* CoIr2Se4 [Fd-3m]: HSE06 hybrid DFT theoretical least direct gap 1.36 eV
* rhombohedral ordered Be2Ge0.5Si0.5Se2 [No. 160], temperature: 300: r2SCAN meta-GGA lattice thermal conductivity along c at 300 K by the Boltzmann equation in r2SCAN 39.78 W/(m K), rise in the lattice thermal conductivity in r2SCAN at 300 K with one isotope of each element 39.5 %
* cubic barium zirconium oxide [No. 221]: r2SCANh volume 14.8 Å³/atom
* tetragonal Cs3MnBr5 [No. 140]: r2SCAN+U+rVV10 (remark: the magnetic order is undecided) net magnetic moment 0.56 μB/atom
* tetragonal germanium disulphide [No. 137]: DD-RSH-CAM with spin-orbit coupling theoretical band gap 2.62 eV; vs measured: GeS2 (amorphous): optical gap = 3.07 eV
* orthorhombic Nb5MoGeSb [No. 25]: r2SCAN meta-GGA density 9.02 g/cm³, cohesive energy 5.85 eV/atom, states at Fermi level 0.40 per eV per atom
* tetragonal Ag2AuSn5P6 [No. 121], temperature: 900, bands: hse06, carriers: electrons, doping: 19: r2SCAN's bands fitted to HSE06's (with spin-orbit coupling) band gap of the bands used, in HSE06 with spin-orbit coupling 0.95 eV
* CaAl3 [P63/mmc]: r2SCAN meta-GGA ratio of the second-greatest to the greatest of the three principal plasma energies 0.93, share of sunlight that a flat surface absorbs 28 %, transmittance of daylight through a film 10 nm thick 17 %, plasmonic quality −ε1/ε2 at 350 nm 0.99, reflectance at 350 nm 69 %, contrast of the reflectance between polarisations at 350 nm 9 points
* tetragonal NiRu3Al4 [No. 123]: DFT-LDA shear modulus 111 GPa, Young's modulus 286 GPa
* monoclinic AgBiO2 [No. 15]: r2SCANh volume 18.0 Å³/atom
* cubic Ta7W [No. 200]: r2SCAN meta-GGA bulk modulus 216 GPa
* FePd9O10 [P2/m]: r2SCAN+U formation energy -0.73 eV/atom
* rhombohedral Rb4Pt3S5 [No. 161]: r2SCAN meta-GGA shear modulus 7 GPa, Young's modulus 20 GPa
* Li6PdH8 [Fm-3m]: r2SCAN meta-GGA net magnetic moment 0.00 μB/atom
* tetragonal Be2SiS4 [No. 82]: HSE06 hybrid DFT theoretical least direct gap 3.54 eV
* delafossite copper(I) gallium oxide, temperature: 300, mass of: Ga, mass: 27.0: Boltzmann equation in r2SCAN+U, with Ga's mass set to 27 share of the lattice thermal conductivity that is tunnelling between modes at 300 K by the Boltzmann equation in r2SCAN+U, with one element's mass changed 0.63 %, share of the heat-carrying phonons' scattering that is by four-phonon collisions at 300 K by the Boltzmann equation in r2SCAN+U, with one element's mass changed 13.6 %, free path beyond which half of the heat is carried at 300 K by the Boltzmann equation in r2SCAN+U, with one element's mass changed 44.6 nm, lattice thermal conductivity along a at 300 K by the Boltzmann equation in r2SCAN+U, with one element's mass changed 31.76 W/(m K), lattice thermal conductivity along b at 300 K by the Boltzmann equation in r2SCAN+U, with one element's mass changed 31.76 W/(m K), lattice thermal conductivity along c at 300 K by the Boltzmann equation in r2SCAN+U, with one element's mass changed 45.78 W/(m K)
* rhombohedral Rb6MgTl6Sn6 [No. 148]: r2SCAN meta-GGA formation energy -0.22 eV/atom
* cubic InPo [No. 221]: r2SCAN+rVV10 shear modulus 6 GPa, Young's modulus 17 GPa
* rhombohedral thulium sesquioxide [No. 167]: DD-r2SCANH (remark: 4f levels left out) theoretical band gap 7.29 eV; vs measured: Tm2O3 (Ia-3): band gap = 5.4 eV
* CaSO4 [I41/amd], (310) surface: r2SCAN meta-GGA surface energy 0.49 J/m2
* ZrSnO4 [Cmmm]: r2SCAN meta-GGA formation energy -2.76 eV/atom
* orthorhombic Ta2Cr4Si5 [No. 72]: DFT (PBEsol) formation energy -0.52 eV/atom
* tetragonal Cu5ZnO8 [No. 119]: HSE06 hybrid DFT (remark: without scattering by spins) lattice thermal conductivity along a at 300 K by the Boltzmann equation in HSE06 11.80 W/(m K), lattice thermal conductivity along b at 300 K by the Boltzmann equation in HSE06 11.80 W/(m K), lattice thermal conductivity along c at 300 K by the Boltzmann equation in HSE06 9.01 W/(m K), mean lattice thermal conductivity with one isotope of each element at 300 K by the Boltzmann equation in HSE06 11.02 W/(m K), lattice thermal conductivity in its best direction at 300 K by the Boltzmann equation in HSE06 11.80 W/(m K)
* orthorhombic K2SnTe3 [No. 63]: r2SCAN meta-GGA formation energy -0.72 eV/atom